Q: What does r2SCAN+rVV10 give for a Tl₂PtSe₂(110) slab [Pbam, no. 55]?
A: The specific surface energy is 0.5 J/m^2.

Q: What does r2SCAN+D4 give for a CuS(0001) slab [R3̄m, no. 166]?
A: The specific surface energy is 0.2 J/m^2.

Q: What does r2SCAN+rVV10 give for the (510) surface of (SF3)(BF4) [I-4] (remark: perhaps lowered by a distortion)?
A: The specific surface energy is 0.1 J/m^2.

Task: estimate the r2SCAN+rVV10 result for a pyrite-type MgTe₂(201) slab.
Answer: specific surface energy 0.6 J/m^2

Q: What does r2SCAN give for the (001) surface of Sn3GeO8 [Immm]?
A: The specific surface energy is 1.2 J/m^2.

Task: estimate the r2SCAN+rVV10 result for a CrMoSe₂S₂(112̄8) slab [P6̄m2, no. 187].
Answer: specific surface energy 1.0 J/m^2

Q: What does r2SCAN give for a ScGaNb₂O₈(010) slab [P2, no. 3]?
A: The specific surface energy is 0.9 J/m^2.

Task: estimate the r2SCAN result for an Al₅BO₅(112̄1) slab [P3, no. 143].
Answer: specific surface energy 1.6 J/m^2